Q: What does r2SCAN give for CrO2 (Pnma)?
A: The theoretical band gap in the semiconducting spin channel is 3.01 eV.